the reaction CH3C(C)C(C)CH3* + O* → CH3C(C)C(C)CH2* + OH* on Ru(0001) by rev-vdW-DF2 -> C-H distance in the transition state (breaking bond) 1.45 Å, H-O distance in the transition state (forming bond) 1.19 Å, magnitude of the transition state's imaginary frequency (rigid slab) 1272 cm-1, net Bader charge on the adsorbate in the transition state -1.56 e, zero-point correction to the forward barrier -0.14 eV
the reaction cyclo[CCHCH2CHCHCHCH2CH]* + O* → cyclo[CCCH2CHCHCHCH2CH]* + OH* on Rh(111) by rev-vdW-DF2 -> C-H distance in the transition state (breaking bond) 1.42 Å, H-O distance in the transition state (forming bond) 1.21 Å, magnitude of the transition state's imaginary frequency (rigid slab) 1460 cm-1, net Bader charge on the adsorbate in the transition state -0.92 e, zero-point correction to the forward barrier -0.15 eV
the reaction CH3CH2CH2C* → CH3CH2CHC* + H* on Mo(110) by rev-vdW-DF2 -> C-H distance in the transition state (breaking bond) 1.58 Å, magnitude of the transition state's imaginary frequency (rigid slab) 902 cm-1, net Bader charge on the adsorbate in the transition state -1.06 e, zero-point correction to the forward barrier -0.15 eV